compound, space group, method, result
cubic PtAsSe, P2_13, DFT (r2SCAN), nearest-neighbour As–Se distance 2.47 Å; nearest-neighbour Pt–As distance 2.51 Å
monoclinic K4(O2)Br3, C2/c, r²SCAN+rVV10, O–O nearest-neighbor distance 1.33 Å; nearest-neighbour K–O distance 2.69 Å; nearest-neighbour K–Br distance 3.14 Å
monoclinic BaCu2F8, C2, DFT (r2SCAN), nearest-neighbour Cu–F distance 1.75 Å; nearest-neighbour Ba–F distance 2.61 Å
orthorhombic Cr3P2, Pnma, DFT (r2SCAN), nearest-neighbour Cr–P distance 2.36 Å
YPt2Ga, P63/mmc, DFT (r2SCAN), nearest-neighbour Pt–Ga distance 2.62 Å; nearest-neighbour Y–Pt distance 2.94 Å
orthorhombic Li3FeSiO5, Pna2_1, r²SCAN+U, nearest-neighbour Si–O distance 1.61 Å; nearest-neighbour Fe–O distance 1.85 Å; nearest-neighbour Li–O distance 1.89 Å
YFe2Co9, P4/mbm, DFT (r2SCAN), Co–Co nearest-neighbor distance 2.21 Å; nearest-neighbour Fe–Co distance 2.58 Å; nearest-neighbour Y–Co distance 2.95 Å
trigonal Pd3Pt4Ag2, P3m1, DFT (r2SCAN), nearest-neighbour Pt–Ag distance 2.71 Å; Ag–Ag nearest-neighbor distance 2.75 Å; Pd–Pd nearest-neighbor distance 2.75 Å; Pt–Pt nearest-neighbor distance 2.75 Å
Dy4Sb3, I-43d, r²SCAN+rVV10, nearest-neighbour Dy–Sb distance 3.05 Å
Sc4Ta2In3N3, C2/c, DFT (r2SCAN), nearest-neighbour Ta–N distance 2.14 Å; nearest-neighbour Sc–N distance 2.20 Å; In–In nearest-neighbor distance 3.04 Å
cubic Sr2NiPtZn6, Fm-3m, DFT (r2SCAN), nearest-neighbour Ni–Zn distance 2.28 Å; nearest-neighbour Pt–Zn distance 2.44 Å; nearest-neighbour Sr–Zn distance 3.34 Å
rhombohedral IrPt2Au, R-3m, DFT (r2SCAN), nearest-neighbour Ir–Pt distance 2.72 Å; Au–Au nearest-neighbor distance 2.79 Å
orthorhombic Y2Ga3Al2, Cmcm, DFT (r2SCAN), Ga–Ga nearest-neighbor distance 2.41 Å; nearest-neighbour Ga–Al distance 2.53 Å; nearest-neighbour Y–Ga distance 3.02 Å
LiAg2AlF6, Fm-3m, DFT (r2SCAN), nearest-neighbour Al–F distance 1.81 Å; nearest-neighbour Li–F distance 2.00 Å; nearest-neighbour Ag–F distance 2.70 Å
triclinic PtGaF6, P-1, DFT (r2SCAN), nearest-neighbour Ga–F distance 1.82 Å; nearest-neighbour Pt–F distance 1.98 Å
orthorhombic Pt2TiGa, Pmmn, DFT (r2SCAN), nearest-neighbour Pt–Ga distance 2.71 Å; nearest-neighbour Pt–Ti distance 2.71 Å